First-principles data

Q: What does r²SCAN give for Al on Si's site with added H near the interface of nitrided SiO2 on 4H-SiC(11-20) (2.1 Å into the 4H-SiC from interface 1) (remark: one site in one model; shallow levels aren't counted; its depth differs with its charge)?
A: The stable charge across the gap of 4H-SiC is 0.00 e.